First-principles data

Compound & Symmetry & Case & Method & Result \\
\hline
Sc4AgZn3 & R-3m & face: (1 1 0) & r2SCAN meta-GGA & γ_(110) for the most stable termination 1.25 J/m²; Φ_(110) (most stable termination) 3.79 eV \\
MoSc & P4/nmm, No. 129 & face: (1 1 0) & r2SCAN meta-GGA & γ_(110) for the most stable termination 1.71 J/m² \\
cubic Laves phase Al2La & Fd-3m, No. 227 & face: (1 1 0) & r2SCAN meta-GGA & γ_(110) for the most stable termination 1.15 J/m² \\
Ta3W2 & I4/mmm & face: (1 1 0) & r2SCAN meta-GGA & γ_(110) for the most stable termination 2.64 J/m²; Φ_(110) (most stable termination) 4.91 eV \\
AlZn2AgSe4 & I-4, No. 82 & face: (1 1 0) & r2SCAN+rVV10 & γ_(110) for the most stable termination 0.59 J/m²; Φ_(110) (most stable termination) 5.93 eV \\
B6P & R-3m, No. 166 & face: (1 1 0) & r2SCAN+rVV10 & γ_(110) for the most stable termination 3.26 J/m² \\
AgMg2Sc & Fm-3m, No. 225 & face: (1 1 0) & r2SCAN meta-GGA & γ_(110) for the most stable termination 0.83 J/m²; Φ_(110) (most stable termination) 3.70 eV \\
Ti3SiC2 MAX phase & - & face: (1 1 0) & r2SCAN meta-GGA & γ_(110) for the most stable termination 2.79 J/m² \\